Simulation summary

## ZnAuSb (zinc gold antimonide) (space group P6$_3$mc, No. 186)
HSE06 results
D(E) averaged from about 0.2 eV below to about 0.2 eV above E$_F$: 0.300 states/eV per atom

## Ti$_4$Ru$_5$Al intermetallic (space group P4/mmm, No. 123)
SCAN results
D(E) averaged from about 0.2 eV below to about 0.2 eV above E$_F$: 0.231 states/eV per atom

## LaPdGa$_2$Si (lanthanum palladium gallium silicide) (space group I4mm, No. 107)
BLYP results
D(E) averaged from about 0.2 eV below to about 0.2 eV above E$_F$: 0.374 states/eV per atom

## Ag2CuIn4 (space group C2/m), at 2 GPa
LDA results
D(E) averaged from about 0.2 eV below to about 0.2 eV above E$_F$: 0.367 states/eV per atom

## WAs (tungsten arsenide) (space group I4$_1$md, No. 109)
rMS-RPBEl results
D(E) averaged from about 0.2 eV below to about 0.2 eV above E$_F$: 0.625 states/eV per atom
avg. Fermi velocity v$_F$: 4.186 10⁵ m/s

## 1T-NbTe$_2$ (space group P$\bar{3}$m1, No. 164)
TPSS results
D(E) averaged from about 0.2 eV below to about 0.2 eV above E$_F$: 0.672 states/eV per atom
avg. Fermi velocity v$_F$: 4.345 10⁵ m/s

## NbCo4Pt (space group F-43m), -1.5% biaxial strain in the (001) plane
HSE06 results
D(E) averaged from about 0.2 eV below to about 0.2 eV above E$_F$: 0.348 states/eV per atom
spin polarization ratio near the Fermi energy: -58.38 %
largest atomic spin magnetic moment: 2.055 μB

## LaPt$_2$Al$_2$ intermetallic (space group P4/nmm, No. 129)
LDA results
D(E) averaged from about 0.2 eV below to about 0.2 eV above E$_F$: 0.778 states/eV per atom

## CaRhCoP$_2$ (calcium rhodium cobalt phosphide) (space group I$\bar{4}$m2, No. 119), at 8 gigapascals
PBEsol results
D(E) averaged from about 0.2 eV below to about 0.2 eV above E$_F$: 0.648 states/eV per atom
largest atomic spin magnetic moment: 0.000 μB

## HfCuSn intermetallic (space group P6$_3$/mmc, No. 194)
r2SCAN results
D(E) averaged from about 0.2 eV below to about 0.2 eV above E$_F$: 0.324 states/eV per atom

## Au2AgCu2Zn2 (space group C2/m)
HSE06 results
D(E) averaged from about 0.2 eV below to about 0.2 eV above E$_F$: 0.232 states/eV per atom

## Rh$_7$Sn$_3$ intermetallic (space group C2/m, No. 12), +3% axial strain along [010] at fixed cross-section
r2SCAN results
D(E) averaged from about 0.2 eV below to about 0.2 eV above E$_F$: 0.675 states/eV per atom
strain energy: 11.53 meV/atom
stress along the uniaxial loading direction (positive for tension): 7.813 GPa

## Ti$_2$MoN$_3$ (titanium molybdenum nitride) (space group Immm, No. 71), at 3 gigapascals
AM05 results
D(E) averaged from about 0.2 eV below to about 0.2 eV above E$_F$: 0.445 states/eV per atom

## LaYLiAl intermetallic (space group P4mm, No. 99)
r2SCAN-L results
D(E) averaged from about 0.2 eV below to about 0.2 eV above E$_F$: 0.669 states/eV per atom
avg. Fermi velocity v$_F$: 2.647 10⁵ m/s

## Y$_4$CoNi$_3$Sn$_2$ intermetallic (space group Cm, No. 8)
r2SCAN results
D(E) averaged from about 0.2 eV below to about 0.2 eV above E$_F$: 0.651 states/eV per atom

## NbRu$_3$ intermetallic (space group I4/mmm, No. 139), [001] axis strained uniaxially by -3.6%
optB88-vdW results
D(E) averaged from about 0.2 eV below to about 0.2 eV above E$_F$: 1.143 states/eV per atom
avg. Fermi velocity v$_F$: 4.202 10⁵ m/s
strain energy: 15.24 meV/atom
stress along the uniaxial loading direction (positive for tension): -8.404 GPa

## MoCu$_5$ intermetallic (space group P$\bar{6}$2m, No. 189)
PBEsol results
D(E) averaged from about 0.2 eV below to about 0.2 eV above E$_F$: 0.526 states/eV per atom
Voigt–Reuss–Hill shear modulus: 63.35 GPa
polycrystalline Young's modulus (Hill): 170.7 GPa
elastic modulus C$_{11}$: 288.6 GPa
elastic modulus C$_{12}$: 171.2 GPa
elastic modulus C$_{13}$: 111.0 GPa

## Co$_3$GaC (cobalt gallium carbide) (space group Pm$\bar{3}$m, No. 221)
WC results
remark: doubtful: the average over energy may be far from the value at the Fermi level itself, and can even change the other way
D(E) averaged from about 0.2 eV below to about 0.2 eV above E$_F$: 0.559 states/eV per atom

## Nb3Si2 (space group P4/mbm), +1.6% biaxial strain in the (100) plane, other dimensions held
LAK results
D(E) averaged from about 0.2 eV below to about 0.2 eV above E$_F$: 0.611 states/eV per atom

## La4PtSe3 (space group Cmmm), +0.5% uniaxial strain along [010]
v2-sregTM results
D(E) averaged from about 0.2 eV below to about 0.2 eV above E$_F$: 0.674 states/eV per atom

## D019 WCo3 (space group P63/mmc), +0.8% biaxial strain in the (10-10) plane
HSE06 results
D(E) averaged from about 0.2 eV below to about 0.2 eV above E$_F$: 0.259 states/eV per atom
spin polarization ratio near the Fermi energy: -9.63 %
largest atomic spin magnetic moment: 1.278 μB

## LiBa$_2$AuAs$_2$ (lithium barium gold arsenide) (space group P$\bar{6}$m2, No. 187)
PBEsol+D3(BJ) results
D(E) averaged from about 0.2 eV below to about 0.2 eV above E$_F$: 0.024 states/eV per atom

## FePtPd3Ir3 (space group Pmm2)
r2SCAN results
D(E) averaged from about 0.2 eV below to about 0.2 eV above E$_F$: 0.984 states/eV per atom
spin polarization ratio near the Fermi energy: 0.21 %
largest atomic spin magnetic moment: 3.371 μB

## CaPdP (calcium palladium phosphide) (space group P6$_3$/mmc, No. 194), lattice parameters set to SrPdP values
HSE06 results
D(E) averaged from about 0.2 eV below to about 0.2 eV above E$_F$: 0.335 states/eV per atom